reaction Ru(PhEt)(chd)* → Ru(cyclo[CH2CHCHCHCHCH])(PhEt)* + H* on Ru(10-15) precovered with 1.2 PhEt per nm², 1.69 nm² cell, PhEt: ethylbenzene, chd: 1,3-cyclohexadiene | r2SCAN+rVV10//rev-vdW-DF2 (remark: the same calculation in rev-vdW-DF2 missed its lab check on clean surfaces' barriers) | transition-state energy referenced to the vapour-phase reactant -5.49 eV | E_TS(covered) − E_TS(clean), both relative to the gas phase 0.42 eV
reaction Mo(CH2CHCH2)Cp(CO)2* → Mo(CH2CHCH2)Cp(CO)* + CO* on Mo(321) | optB88-vdW//rev-vdW-DF2 (remark: the same calculation in rev-vdW-DF2 missed its lab check) | transition-state energy referenced to the vapour-phase reactant -4.72 eV